Simulation summary

crystal, space group, system, method, calculated band gap [eV]
Li12CaGe4, Im-3, without spin polarization, r2SCAN meta-GGA, 0.0